DFT results

A gallium substitutional on cadmium (next to 1 Se and 3 Te) in Cd3ZnSeTe3 (Pmm2, No. 25) (substitution level 1/12) was studied in r2SCAN meta-GGA (remark: doubtful), where its ΔE_sub equals 1.14 eV.
Within PET-OMat-S (machine-learned potential), a zinc substitutional on copper in Hf4Ir3Cu (Pmm2, No. 25) (substitution level 1/4) is found to have a ΔE_sub of -0.03 eV.
Within r2SCAN meta-GGA, a gold substitutional on zinc (site 1 of 3) in EuZn11 (I4_1/amd, No. 141) (substitution level 1/22) is found to have a ΔE_sub of -0.59 eV.
A cadmium substitutional on gallium in HfZn3Ga3 (R-3m, No. 166) (substitution level 1/12) was studied in HSE06 hybrid DFT, where its ΔE_sub equals 0.84 eV.
An antimony substitutional on molybdenum in W3MoS3Se5 (Pm, No. 6) (substitution level 1/4) was studied in optB88-vdW (remark: doubtful: it includes the strain energy of another functional's geometry), where its ΔE_sub equals 4.98 eV.
An antimony substitutional on zinc in CdHg2ZnTe4 (P-42m, No. 111) (substitution level 1/4) was studied in r²SCAN+D4 (remark: doubtful), where its ΔE_sub equals 2.38 eV.
Cd substituting for In (6-fold site) in LaPdIn4 (P21/m) (1 in 16) was studied in SG4 (remark: doubtful: it includes the strain energy of another functional's geometry), where its ΔE_sub equals 0.09 eV.
Within r²SCAN+SOC, Se substituting for P (site 1 of 2) in In6P2As3Sb (C2) (1 in 6) (remark: doubtful: it includes the strain energy of another functional's geometry) is found to have a ΔE_sub of -0.15 eV.
Within r²SCAN+SOC, a palladium substitutional on rhodium (site 1 of 2) in La8Rh5Co (I-4, No. 82) (substitution level 1/10) (remark: doubtful: it includes the strain energy of another functional's geometry) is found to have a ΔE_sub of -0.19 eV.
A phosphorus substitutional on germanium in PdGeS (Pca2_1, No. 29) (substitution level 1/8) was studied in HSE06 hybrid DFT, where its ΔE_sub equals 0.46 eV.
A manganese substitutional on niobium in A15 Nb3Si (Pm-3n, No. 223) (substitution level 1/24) was studied in HSE06 hybrid DFT, where its ΔE_sub equals 2.10 eV.
An iron substitutional on molybdenum in TiWMo2Si8 (P4/mmm, No. 123) (substitution level 1/8) was studied in r2SCAN meta-GGA, where its ΔE_sub equals 1.91 eV.
Within MACE-MPA-0 (machine-learned potential), a lanthanum substitutional on molybdenum in Mo3Ir (Pm-3n, No. 223) (substitution level 1/24) is found to have a ΔE_sub of 2.31 eV.
Te substituting for Sb (site 2 of 4) in CdGa4Sb4Se (Cm) (1 in 12) was studied in WC (remark: doubtful: it includes the strain energy of another functional's geometry), where its ΔE_sub equals 0.22 eV.
Within r²SCAN+SOC, a selenium substitutional on arsenic (site 2 of 3) in In4Al3P4As3 (Cm, No. 8) (substitution level 1/9) (remark: doubtful: it includes the strain energy of another functional's geometry) is found to have a ΔE_sub of 0.51 eV.
Be substituting for In in wolframite-type InVO4 (P2/c) (1 in 4) was studied in MS-PBEl (remark: doubtful: it includes the strain energy of another functional's geometry), where its ΔE_sub equals -0.21 eV.